DFT results

Task: estimate the r2SCAN+rVV10 result for K3Sc4Te8 (P63/mmc).
Answer: calculated density 4.38 g/cm³, energy relative to the most stable decomposition products 31 meV per atom, crystal binding energy relative to isolated atoms 4.04 eV/atom and density of states at the Fermi level 0.17 per eV per atom